DFT results

| Compound | Case | Theory | Remark | Hydrogen binding energy at ε$_{F}$ = ε$_{VBM}$(Si), taking interstitial H at a depth of 5.5 Å in Si as the reference (positive when binding is favourable) [eV] | Binding energy E$_{B}$ (reference: H interstitial 5.5 Å into the Si, E$_{F}$ = (E$_{C}$ + E$_{V}$)/2 in Si, positive means bound) [eV] | E$_{bind}$ w.r.t. interstitial H lying 5.5 Å into the Si (ε$_{F}$ = E$_{CBM}$ of Si, positive if exothermic) [eV] |
|---|---|---|---|---|---|---|
| H-decorated Au_Si near the (001) Si–Si$_{4}$O$_{5}$N$_{2}$ interface | 3.4 angstroms inside the silicon from interface 1 | HSE | one site in one model; not checked against measurements | 0.81 | 1.42 | 1.23 |